According to r²SCAN+rVV10, the reaction N-H* + GaCl3 → N-GaCl2* + HCl (first ligand exchange) on GaN(10-10), with one NH2 on each top Ga and one H on each top N (0.99 nm² cell) has a length of the new Ga-N bond in the product of 1.85 Å.